| Crystal | Space group | System | Method | Remark | Result |
|---|---|---|---|---|---|
| 4H-carborundum | P63mc | substitutional Al impurity at the C site (Al(C)), hexagonal C position in the 4H lattice, charge q = +1, 2 unpaired e⁻, free-carrier scattering omitted, defects at 1E20/cm3 | HSE06 (partly with r2SCAN force constants) + T-matrix and Boltzmann transport | the same calculation in r2SCAN missed its lab check on dopants that give free carriers; leaves out scattering by the defect's spin or reorientation; from a small supercell, whose images affect the defect strongly | average defect scattering rate of 2 THz phonons from mass contrast alone 0.021 ns⁻¹; average defect scattering rate of 3 THz phonons from mass contrast alone 0.11 ns⁻¹; average defect scattering rate of 4 THz phonons from mass contrast alone 0.38 ns⁻¹; average defect scattering rate of 6 THz phonons from mass contrast alone 2.5 ns⁻¹; average defect scattering rate of 8 THz phonons from mass contrast alone 16 ns⁻¹; average defect scattering rate of 12 THz phonons from mass contrast alone 11 ns⁻¹ |
| Ge (germanium) | - | substitutional Se dopant (Se(Ge)), neutral, defect concentration 1 × 10²⁰ cm⁻³ | r2SCAN + T-matrix and Boltzmann transport | this method missed its lab check; rough, as its electronic state depends on the k-points; sensitive to a small gap between the defect's levels | average defect scattering rate of 0.5 THz phonons from mass contrast alone 8.4e-05 ns⁻¹; average defect scattering rate of 1 THz phonons from mass contrast alone 0.0015 ns⁻¹; average defect scattering rate of 1.5 THz phonons from mass contrast alone 0.011 ns⁻¹; average defect scattering rate of 2 THz phonons from mass contrast alone 0.097 ns⁻¹; average defect scattering rate of 3 THz phonons from mass contrast alone 0.25 ns⁻¹; average defect scattering rate of 4 THz phonons from mass contrast alone 0.10 ns⁻¹ |
| GaP (gallium(III) phosphide) | - | substitutional As impurity at the Ga site (As(Ga)), +2 charge state, 1 × 10²⁰ defects per cm³, excluding phonon scattering by free carriers | r2SCAN + T-matrix and Boltzmann transport | this method missed its lab check on dopants that give free carriers | average defect scattering rate of 0.5 THz phonons from mass contrast alone 5.1e-05 ns⁻¹; average defect scattering rate of 1 THz phonons from mass contrast alone 0.00094 ns⁻¹; average defect scattering rate of 1.5 THz phonons from mass contrast alone 0.0061 ns⁻¹; average defect scattering rate of 2 THz phonons from mass contrast alone 0.031 ns⁻¹; average defect scattering rate of 3 THz phonons from mass contrast alone 0.54 ns⁻¹ |
| cubic BAs | F-43m | P on B's site, charge +2, no free-carrier scattering, 1e20 defects/cm³ | PBEsol (partly with r2SCAN force constants) + T-matrix and Boltzmann transport | the same calculation in r2SCAN missed its lab check on dopants that give free carriers; from a small supercell, whose images affect the defect strongly | average defect scattering rate of 1.5 THz phonons from mass contrast alone 0.019 ns⁻¹; average defect scattering rate of 2 THz phonons from mass contrast alone 0.064 ns⁻¹; average defect scattering rate of 3 THz phonons from mass contrast alone 0.44 ns⁻¹; average defect scattering rate of 4 THz phonons from mass contrast alone 2.7 ns⁻¹; average defect scattering rate of 6 THz phonons from mass contrast alone 3.4 ns⁻¹; average defect scattering rate of 8 THz phonons from mass contrast alone 0.86 ns⁻¹ |
| AlN (aluminium nitride) | - | substitutional Cl impurity at the N site (Cl(N)), +2 charge state, 1 × 10²⁰ defects per cm³, excluding phonon scattering by free carriers | r2SCAN + T-matrix and Boltzmann transport | this method missed its lab check on dopants that give free carriers | average defect scattering rate of 2 THz phonons from mass contrast alone 0.074 ns⁻¹; average defect scattering rate of 3 THz phonons from mass contrast alone 0.41 ns⁻¹; average defect scattering rate of 4 THz phonons from mass contrast alone 1.5 ns⁻¹; average defect scattering rate of 6 THz phonons from mass contrast alone 13 ns⁻¹; average defect scattering rate of 8 THz phonons from mass contrast alone 30 ns⁻¹; average defect scattering rate of 12 THz phonons from mass contrast alone 20 ns⁻¹ |
| monoclinic gallia | - | substitutional Er impurity at the Ga site (Er(Ga)), 1 × 10²⁰ charge-neutral defects per cm³ on octahedral gallium sites | HSE06 (partly with r2SCAN force constants) + T-matrix and Boltzmann transport | the same calculation in r2SCAN missed its lab check | average defect scattering rate of 1.5 THz phonons from mass contrast alone 1.2 ns⁻¹; average defect scattering rate of 2 THz phonons from mass contrast alone 6.3 ns⁻¹; average defect scattering rate of 3 THz phonons from mass contrast alone 70 ns⁻¹; average defect scattering rate of 4 THz phonons from mass contrast alone 53 ns⁻¹; average defect scattering rate of 6 THz phonons from mass contrast alone 25 ns⁻¹ |
| InP (indium(III) phosphide) | - | substitutional O impurity at the P site (O(P)), charge 0, 1 unpaired e⁻, defect conc. 1E20/cm³ | r2SCAN + T-matrix and Boltzmann transport | this method missed its lab check; leaves out scattering by the defect's spin or reorientation | average defect scattering rate of 0.5 THz phonons from mass contrast alone 0.00085 ns⁻¹; average defect scattering rate of 1 THz phonons from mass contrast alone 0.017 ns⁻¹; average defect scattering rate of 1.5 THz phonons from mass contrast alone 0.14 ns⁻¹; average defect scattering rate of 2 THz phonons from mass contrast alone 0.73 ns⁻¹; average defect scattering rate of 3 THz phonons from mass contrast alone 0.56 ns⁻¹ |
| rhombohedral ZnInGaO4 (IGZO) | R3m | substitutional Cr impurity at the Ga site (Cr(Ga)), ordered configuration, +1 charge state, 2 unpaired spins, carrier scattering excluded, defect density 1e20 cm⁻³ | PBEsol (partly with r2SCAN force constants) + T-matrix and Boltzmann transport | the same calculation in r2SCAN missed its lab check on dopants that give free carriers; leaves out scattering by the defect's spin or reorientation; the real, disordered material conducts heat much less well | average defect scattering rate of 0.5 THz phonons from mass contrast alone 0.00040 ns⁻¹; average defect scattering rate of 1 THz phonons from mass contrast alone 0.0061 ns⁻¹; average defect scattering rate of 1.5 THz phonons from mass contrast alone 0.032 ns⁻¹; average defect scattering rate of 2 THz phonons from mass contrast alone 0.094 ns⁻¹; average defect scattering rate of 3 THz phonons from mass contrast alone 0.22 ns⁻¹; average defect scattering rate of 4 THz phonons from mass contrast alone 1.3 ns⁻¹ |
| alpha-aluminium oxide | R-3c | substitutional P impurity at the O site (P(O)), 1E20 defects/cm3 of charge +5, P shifted off its lattice site (interstitial-like, adjacent vacancy), phonon scattering by carriers not included | HSE06 (partly with r2SCAN force constants) + T-matrix and Boltzmann transport | the same calculation in r2SCAN missed its lab check on dopants that give free carriers | average defect scattering rate of 2 THz phonons from mass contrast alone 0.022 ns⁻¹; average defect scattering rate of 3 THz phonons from mass contrast alone 0.12 ns⁻¹; average defect scattering rate of 4 THz phonons from mass contrast alone 0.43 ns⁻¹; average defect scattering rate of 6 THz phonons from mass contrast alone 3.2 ns⁻¹; average defect scattering rate of 8 THz phonons from mass contrast alone 11 ns⁻¹; average defect scattering rate of 12 THz phonons from mass contrast alone 26 ns⁻¹ |
| zinc-blende BP | F-43m | As on B's site, charge +2, no free-carrier scattering, 1e20 defects/cm³ | r2SCAN + T-matrix and Boltzmann transport | this method missed its lab check on dopants that give free carriers | average defect scattering rate of 1.5 THz phonons from mass contrast alone 0.16 ns⁻¹; average defect scattering rate of 2 THz phonons from mass contrast alone 0.58 ns⁻¹; average defect scattering rate of 3 THz phonons from mass contrast alone 4.3 ns⁻¹; average defect scattering rate of 4 THz phonons from mass contrast alone 27 ns⁻¹; average defect scattering rate of 6 THz phonons from mass contrast alone 250 ns⁻¹; average defect scattering rate of 8 THz phonons from mass contrast alone 84 ns⁻¹ |
| cubic indium sesquioxide | - | substitutional P impurity at the O site (P(O)), 1E20 defects/cm3 of charge +5, P shifted off its lattice site (interstitial-like, adjacent vacancy), phonon scattering by carriers not included | HSE06 (partly with r2SCAN force constants) + T-matrix and Boltzmann transport | the same calculation in r2SCAN missed its lab check on dopants that give free carriers; rough, as an atom is too loosely held to be harmonic | average defect scattering rate of 0.5 THz phonons from mass contrast alone 0.00025 ns⁻¹; average defect scattering rate of 1 THz phonons from mass contrast alone 0.0038 ns⁻¹; average defect scattering rate of 1.5 THz phonons from mass contrast alone 0.019 ns⁻¹; average defect scattering rate of 2 THz phonons from mass contrast alone 0.059 ns⁻¹; average defect scattering rate of 3 THz phonons from mass contrast alone 0.23 ns⁻¹; average defect scattering rate of 4 THz phonons from mass contrast alone 0.29 ns⁻¹ |
| zinc-blende GaAs | F-43m | Li on Ga's site, charge -2, no free-carrier scattering, 1e20 defects/cm³ | r2SCAN + T-matrix and Boltzmann transport | this method missed its lab check on dopants that give free carriers; the change in the bonds probably reaches beyond the atoms calculated | average defect scattering rate of 0.5 THz phonons from mass contrast alone 0.0086 ns⁻¹; average defect scattering rate of 1 THz phonons from mass contrast alone 0.15 ns⁻¹; average defect scattering rate of 1.5 THz phonons from mass contrast alone 0.91 ns⁻¹; average defect scattering rate of 2 THz phonons from mass contrast alone 4.9 ns⁻¹; average defect scattering rate of 3 THz phonons from mass contrast alone 40 ns⁻¹; average defect scattering rate of 4 THz phonons from mass contrast alone 14 ns⁻¹ |
| MgO (magnesia) | - | substitutional Ba impurity at the Mg site (Ba(Mg)), neutral, defect concentration 1 × 10²⁰ cm⁻³ | PBEsol (partly with r2SCAN force constants) + T-matrix and Boltzmann transport | the same calculation in r2SCAN missed its lab check | average defect scattering rate of 2 THz phonons from mass contrast alone 4.0 ns⁻¹; average defect scattering rate of 3 THz phonons from mass contrast alone 76 ns⁻¹; average defect scattering rate of 4 THz phonons from mass contrast alone 410 ns⁻¹; average defect scattering rate of 6 THz phonons from mass contrast alone 55 ns⁻¹; average defect scattering rate of 8 THz phonons from mass contrast alone 26 ns⁻¹; average defect scattering rate of 12 THz phonons from mass contrast alone 20 ns⁻¹ |
| AlAs (aluminium arsenide) | - | substitutional vanadium impurity at the Al site, neutral charge state, spin moment 2 μB, defect density 1×10²⁰ cm⁻³ | PBEsol (partly with r2SCAN force constants) + T-matrix and Boltzmann transport | the same calculation in r2SCAN missed its lab check; leaves out scattering by the defect's spin or reorientation | average defect scattering rate of 0.5 THz phonons from mass contrast alone 0.0021 ns⁻¹; average defect scattering rate of 1 THz phonons from mass contrast alone 0.041 ns⁻¹; average defect scattering rate of 1.5 THz phonons from mass contrast alone 0.31 ns⁻¹; average defect scattering rate of 2 THz phonons from mass contrast alone 2.4 ns⁻¹; average defect scattering rate of 3 THz phonons from mass contrast alone 7.0 ns⁻¹; average defect scattering rate of 4 THz phonons from mass contrast alone 5.4 ns⁻¹ |
| wurtzite beryllia | - | substitutional B impurity at the Be site (B(Be)), charge state -1, off-center B, free-carrier scattering neglected, defect concentration 1×10²⁰ cm⁻³ | HSE06 (partly with r2SCAN force constants) + T-matrix and Boltzmann transport | the same calculation in r2SCAN missed its lab check on dopants that give free carriers | average defect scattering rate of 3 THz phonons from mass contrast alone 0.0019 ns⁻¹; average defect scattering rate of 4 THz phonons from mass contrast alone 0.0060 ns⁻¹; average defect scattering rate of 6 THz phonons from mass contrast alone 0.034 ns⁻¹; average defect scattering rate of 8 THz phonons from mass contrast alone 0.13 ns⁻¹; average defect scattering rate of 12 THz phonons from mass contrast alone 1.1 ns⁻¹; average defect scattering rate of 16 THz phonons from mass contrast alone 1.1 ns⁻¹ |
| diamond (carbon) | - | substitutional H dopant (H(C)), q = -1, spin moment 2 μB, H relaxed off-site, defect density 1e20 cm⁻³, without phonon-carrier scattering | r2SCAN + T-matrix and Boltzmann transport | this method missed its lab check on dopants that give free carriers; leaves out scattering by the defect's spin or reorientation | average defect scattering rate of 4 THz phonons from mass contrast alone 0.034 ns⁻¹; average defect scattering rate of 6 THz phonons from mass contrast alone 0.17 ns⁻¹; average defect scattering rate of 8 THz phonons from mass contrast alone 0.51 ns⁻¹; average defect scattering rate of 12 THz phonons from mass contrast alone 2.4 ns⁻¹; average defect scattering rate of 16 THz phonons from mass contrast alone 8.1 ns⁻¹; average defect scattering rate of 24 THz phonons from mass contrast alone 37 ns⁻¹ |
| zinc-blende boron nitride | - | substitutional W impurity at the B site (W(B)), 1 × 10^20 defects per cm^3, each with charge +1 and 2 unpaired electrons, no phonon scattering by free carriers | r2SCAN + T-matrix and Boltzmann transport | this method missed its lab check on dopants that give free carriers; leaves out scattering by the defect's spin or reorientation | average defect scattering rate of 3 THz phonons from mass contrast alone 9.4 ns⁻¹; average defect scattering rate of 4 THz phonons from mass contrast alone 83 ns⁻¹; average defect scattering rate of 6 THz phonons from mass contrast alone 550 ns⁻¹; average defect scattering rate of 8 THz phonons from mass contrast alone 110 ns⁻¹; average defect scattering rate of 12 THz phonons from mass contrast alone 54 ns⁻¹; average defect scattering rate of 16 THz phonons from mass contrast alone 54 ns⁻¹ |
| ZnO (zinc(II) oxide) | - | substitutional Ga impurity at the Zn site (Ga(Zn)), +1 charge state, 1 × 10²⁰ defects per cm³, excluding phonon scattering by free carriers | PBEsol (partly with r2SCAN force constants) + T-matrix and Boltzmann transport | the same calculation in r2SCAN missed its lab check on dopants that give free carriers; the longest shear waves are probably too slow | average defect scattering rate of 0.5 THz phonons from mass contrast alone 5.6e-05 ns⁻¹; average defect scattering rate of 1 THz phonons from mass contrast alone 0.00089 ns⁻¹ |
| Si (elemental silicon) | - | substitutional Ti dopant (Ti(Si)), neutral, defect concentration 1 × 10²⁰ cm⁻³ | PBEsol (partly with r2SCAN force constants) + T-matrix and Boltzmann transport | the same calculation in r2SCAN missed its lab check; from a small supercell, whose images affect the defect strongly | average defect scattering rate of 1 THz phonons from mass contrast alone 0.017 ns⁻¹; average defect scattering rate of 1.5 THz phonons from mass contrast alone 0.098 ns⁻¹; average defect scattering rate of 2 THz phonons from mass contrast alone 0.40 ns⁻¹; average defect scattering rate of 3 THz phonons from mass contrast alone 8.0 ns⁻¹; average defect scattering rate of 4 THz phonons from mass contrast alone 23 ns⁻¹; average defect scattering rate of 6 THz phonons from mass contrast alone 14 ns⁻¹ |
| tetragonal rutile stannic oxide | - | substitutional P impurity at the Sn site (P(Sn)), +1 charge state, 1 × 10²⁰ defects per cm³, excluding phonon scattering by free carriers | HSE06 (partly with r2SCAN force constants) + T-matrix and Boltzmann transport | the same calculation in r2SCAN missed its lab check on dopants that give free carriers | average defect scattering rate of 1.5 THz phonons from mass contrast alone 0.39 ns⁻¹; average defect scattering rate of 2 THz phonons from mass contrast alone 1.2 ns⁻¹; average defect scattering rate of 3 THz phonons from mass contrast alone 7.0 ns⁻¹; average defect scattering rate of 4 THz phonons from mass contrast alone 26 ns⁻¹; average defect scattering rate of 6 THz phonons from mass contrast alone 57 ns⁻¹; average defect scattering rate of 8 THz phonons from mass contrast alone 33 ns⁻¹ |
| zinc-blende GeSi | - | substitutional O impurity at the Ge site (O(Ge)), ordered structural model, 1×10²⁰ neutral defects per cm³, oxygen displaced from the lattice site on relaxation, like an interstitial with an adjacent vacancy | r2SCAN + T-matrix and Boltzmann transport | this method missed its lab check; the real, disordered material conducts heat much less well | average defect scattering rate of 0.5 THz phonons from mass contrast alone 0.0058 ns⁻¹; average defect scattering rate of 1 THz phonons from mass contrast alone 0.092 ns⁻¹; average defect scattering rate of 1.5 THz phonons from mass contrast alone 0.47 ns⁻¹; average defect scattering rate of 2 THz phonons from mass contrast alone 1.6 ns⁻¹; average defect scattering rate of 3 THz phonons from mass contrast alone 13 ns⁻¹; average defect scattering rate of 4 THz phonons from mass contrast alone 54 ns⁻¹ |
| GaN (gallium(III) nitride) | - | substitutional P impurity at the N site (P(N)), neutral, defect concentration 1 × 10²⁰ cm⁻³ | r2SCAN + T-matrix and Boltzmann transport | this method missed its lab check | average defect scattering rate of 1 THz phonons from mass contrast alone 0.0026 ns⁻¹; average defect scattering rate of 1.5 THz phonons from mass contrast alone 0.013 ns⁻¹; average defect scattering rate of 2 THz phonons from mass contrast alone 0.043 ns⁻¹; average defect scattering rate of 3 THz phonons from mass contrast alone 0.23 ns⁻¹; average defect scattering rate of 4 THz phonons from mass contrast alone 1.0 ns⁻¹; average defect scattering rate of 6 THz phonons from mass contrast alone 1.2 ns⁻¹ |